{"formula": "niobium(V) oxybromide (NbOBr3)", "sg": "P-421m", "case": "mobile holes (h⁺)", "xc": "HSE06+SOC", "Seebeck coefficient S at T = 900 K and doping concentration 1e+18 cm⁻³ [uV/K]": 801, "Seebeck coefficient S at T = 900 K and doping concentration 1e+19 cm⁻³ [uV/K]": 603, "Seebeck coefficient S at T = 900 K and doping concentration 1e+20 cm⁻³ [uV/K]": 405, "Seebeck coefficient S at T = 900 K and doping concentration 1e+21 cm⁻³ [uV/K]": 210}
{"formula": "Ca6O17P4Sr", "sg": "R-3m", "case": "mobile holes (h⁺)", "xc": "HSE06+SOC", "remark": "The holes are so heavy that they may hop rather than move in bands, which the calculation assumes", "Seebeck coefficient S at T = 900 K and doping concentration 1e+18 cm⁻³ [uV/K]": 816, "Seebeck coefficient S at T = 900 K and doping concentration 1e+19 cm⁻³ [uV/K]": 618, "Seebeck coefficient S at T = 900 K and doping concentration 1e+20 cm⁻³ [uV/K]": 419, "Seebeck coefficient S at T = 900 K and doping concentration 1e+21 cm⁻³ [uV/K]": 214}
{"formula": "mullite-type Bi2Ga4O9", "case": "n-type carriers", "xc": "r2SCAN+SOC", "Seebeck coefficient S at T = 900 K and doping concentration 1e+18 cm⁻³ [uV/K]": -628, "Seebeck coefficient S at T = 900 K and doping concentration 1e+19 cm⁻³ [uV/K]": -430, "Seebeck coefficient S at T = 900 K and doping concentration 1e+20 cm⁻³ [uV/K]": -241, "Seebeck coefficient S at T = 900 K and doping concentration 1e+21 cm⁻³ [uV/K]": -90}
{"formula": "P14SnZn", "sg": "Pnma", "case": "n-type carriers", "xc": "hybrid DFT (HSE06)", "Seebeck coefficient S at T = 900 K and doping concentration 1e+18 cm⁻³ [uV/K]": -733, "Seebeck coefficient S at T = 900 K and doping concentration 1e+19 cm⁻³ [uV/K]": -535, "Seebeck coefficient S at T = 900 K and doping concentration 1e+20 cm⁻³ [uV/K]": -337, "Seebeck coefficient S at T = 900 K and doping concentration 1e+21 cm⁻³ [uV/K]": -146}
{"formula": "RbVO2(SeO4)·3H2O", "sg": "P21", "case": "n-type carriers", "xc": "HSE06+SOC", "Seebeck coefficient S at T = 900 K and doping concentration 1e+18 cm⁻³ [uV/K]": -797, "Seebeck coefficient S at T = 900 K and doping concentration 1e+19 cm⁻³ [uV/K]": -598, "Seebeck coefficient S at T = 900 K and doping concentration 1e+20 cm⁻³ [uV/K]": -399, "Seebeck coefficient S at T = 900 K and doping concentration 1e+21 cm⁻³ [uV/K]": -195}
{"formula": "CaBiO(CO3)F", "sg": "Pcca", "case": "holes", "xc": "r2SCAN+SOC", "remark": "The holes are so heavy that they may hop rather than move in bands, which the calculation assumes", "Seebeck coefficient S at T = 900 K and doping concentration 1e+18 cm⁻³ [uV/K]": 845, "Seebeck coefficient S at T = 900 K and doping concentration 1e+19 cm⁻³ [uV/K]": 646, "Seebeck coefficient S at T = 900 K and doping concentration 1e+20 cm⁻³ [uV/K]": 448, "Seebeck coefficient S at T = 900 K and doping concentration 1e+21 cm⁻³ [uV/K]": 246}
{"formula": "RbBF4", "sg": "Pnma", "case": "electrons", "xc": "r2SCAN+SOC", "Seebeck coefficient S at T = 900 K and doping concentration 1e+18 cm⁻³ [uV/K]": -564, "Seebeck coefficient S at T = 900 K and doping concentration 1e+19 cm⁻³ [uV/K]": -367, "Seebeck coefficient S at T = 900 K and doping concentration 1e+20 cm⁻³ [uV/K]": -181}
{"formula": "ordered BaSe0.8S0.2", "sg": "Immm", "case": "mobile holes (h⁺)", "xc": "HSE06+SOC", "Seebeck coefficient S at T = 900 K and doping concentration 1e+18 cm⁻³ [uV/K]": 721, "Seebeck coefficient S at T = 900 K and doping concentration 1e+19 cm⁻³ [uV/K]": 523, "Seebeck coefficient S at T = 900 K and doping concentration 1e+20 cm⁻³ [uV/K]": 328, "Seebeck coefficient S at T = 900 K and doping concentration 1e+21 cm⁻³ [uV/K]": 158}